low quartz (silicon dioxide), point defect Oᵢ, charge +1, C1 symmetry, atom: the defect's O, with 1 O and 1 Si as neighbours | r²SCAN | bond angle θ(O-O-Si) 117 degrees